Calculations on orthorhombic perovskite barium hafnium sulfide with r2SCAN+rVV10 yield a lattice contribution to the thermal conductivity at 300 K, maximized over direction (Boltzmann equation, r2SCAN functional) of 1.95 W/mK and a ΔκL/κL from natural to isotopically pure composition (r2SCAN+vdW, 300 K) of 0.78 %.
Calculations on AgIn3P2Te2 (space group P-4m2) with r2SCAN+rVV10 yield a lattice contribution to the thermal conductivity at 300 K, maximized over direction (Boltzmann equation, r2SCAN functional) of 2.46 W/mK.